Ga4P3As (Amm2), +2.25% strain along [100], no Poisson relaxation
functional: DFT (PBEsol)
average nearest-neighbor distance ⟨d_NN⟩: 2.376 Å
shortest P–X distance (X in the first shell): 2.359 Å
distance from phosphorus to the furthest atom in its first coordination sphere: 2.404 Å

MoTe2, free-standing 2D crystal, uniaxially strained by +6% along a shortest lattice vector, transverse dimensions unchanged
functional: DFT (PBE)
average nearest-neighbor distance ⟨d_NN⟩: 2.771 Å
thickness t measured between outermost atomic centres: 4.095 Å
shortest Te–X distance (X in the first shell): 2.729 Å
distance from tellurium to the furthest atom in its first coordination sphere: 2.867 Å

CdBr2, free-standing 2D crystal
functional: DFT (PBE)
average nearest-neighbor distance ⟨d_NN⟩: 2.819 Å
thickness t measured between outermost atomic centres: 3.132 Å
cell length a: 4.060 Å
⟨d⟩ from the Br site to its 3 NNs: 2.819 Å

Al2GaAs3 (I-4m2), lattice parameters set to GaAl2P3 values
functional: DFT (PBEsol)
average nearest-neighbor distance ⟨d_NN⟩: 2.364 Å
⟨d⟩ from the As site to its 4 NNs: 2.365 Å

SnSiC2 (P6_3mc), +4.5% [1-100]/[0001] shear strain
functional: DFT (PBE)
average nearest-neighbor distance ⟨d_NN⟩: 1.962 Å
shortest C–X distance (X in the first shell): 1.872 Å
distance from carbon to the furthest atom in its first coordination sphere: 2.215 Å

HfSiO4 (Ima2), +1% strain along [100], no Poisson relaxation
functional: DFT (PBE)
average nearest-neighbor distance ⟨d_NN⟩: 1.733 Å
shortest Hf–X distance (X in the first shell): 1.921 Å
distance from hafnium to the furthest atom in its first coordination sphere: 1.959 Å

GaSe, free-standing 2D crystal, lattice parameters set to GaS values
functional: DFT (PBEsol)
average nearest-neighbor distance ⟨d_NN⟩: 2.428 Å
thickness t measured between outermost atomic centres: 4.955 Å
⟨d⟩ from the Se site to its 3 NNs: 2.428 Å

VPbCO (P3m1), lattice parameters set to PbSnCO values
functional: rev-vdW-DF2
average nearest-neighbor distance ⟨d_NN⟩: 1.982 Å
⟨d⟩ from the V site to its 4 NNs: 2.025 Å

ScIn5N6 (Pmm2), lattice parameters set to In5AlN6 values
functional: DFT (PBE)
average nearest-neighbor distance ⟨d_NN⟩: 2.124 Å
⟨d⟩ from the Sc site to its 4 NNs: 2.080 Å

AlSc3O6 (R3), lattice parameters set to Ga3AlO6 values
functional: DFT (PBE)
average nearest-neighbor distance ⟨d_NN⟩: 1.900 Å
⟨d⟩ from the Sc site to its 6 NNs: 2.061 Å

Hg2SSe (R-3m), lattice parameters set to Pb2SSe values
functional: DFT (PBE)
average nearest-neighbor distance ⟨d_NN⟩: 3.037 Å
⟨d⟩ from the Hg site to its 6 NNs: 3.056 Å

GeY2S4 (I-4m2), +2.25% uniaxial strain along [001], other dimensions held
functional: DFT (PBE)
average nearest-neighbor distance ⟨d_NN⟩: 2.738 Å
shortest S–X distance (X in the first shell): 2.728 Å
distance from sulfur to the furthest atom in its first coordination sphere: 2.880 Å

Hf2Zr3N5 (I4/mmm), on the lattice of Hf2Ti3N5
functional: DFT (PBEsol)
average nearest-neighbor distance ⟨d_NN⟩: 2.161 Å
⟨d⟩ from the Zr site to its 6 NNs: 2.178 Å

AlIn3Sb4 (R3m), +4.5% biaxial strain parallel to (0001), zero out-of-plane strain
functional: DFT (PBEsol)
average nearest-neighbor distance ⟨d_NN⟩: 2.825 Å
shortest Sb–X distance (X in the first shell): 2.706 Å
distance from antimony to the furthest atom in its first coordination sphere: 2.896 Å

Cs2Sn2Cl3Br3 (P4mm), +1.6% uniaxial strain along [100], other dimensions held
functional: DFT (PBE)
average nearest-neighbor distance ⟨d_NN⟩: 3.077 Å
shortest Sn–X distance (X in the first shell): 2.688 Å
distance from tin to the furthest atom in its first coordination sphere: 3.032 Å

ZrHfO4 (Pc), +1.5% biaxial strain parallel to (100), zero out-of-plane strain
functional: DFT (PBE)
average nearest-neighbor distance ⟨d_NN⟩: 2.071 Å
shortest Zr–X distance (X in the first shell): 2.054 Å
distance from zirconium to the furthest atom in its first coordination sphere: 2.384 Å